{"formula": "[Hg(C2HO4)(H2O)5]⁺(aq)", "case": "octahedral, singlet, ligand bound by 1 carboxyl O, protonated at carboxyl O; ligand, in any protonation state: oxalate", "xc": "ωB97M-V/SMD//B3LYP-D4 with no outer waters", "intrinsic atomic orbital charge on Hg [e]": 1.51, "intrinsic atomic orbital charge on the oxalate ligand [e]": -0.80, "mean intrinsic atomic orbital charge per water ligand [e]": 0.06, "intrinsic atomic orbital charge on the most positive H [e]": 0.434}